First-principles data

We ran r²SCAN on the Mg-decorated Σ5 (310)[001] symmetric tilt grain boundary in bcc Mo (substitutional (Mo replaced), solute loading 1.27 atoms per nm²) and found that its min. Mg-Mo interatomic distance, d_min is 2.70 Å, its Bader charge q_B of the Mg impurity is 1.55 e and its grain boundary expansion relative to the clean boundary, measured along the boundary normal is 0.02 Å.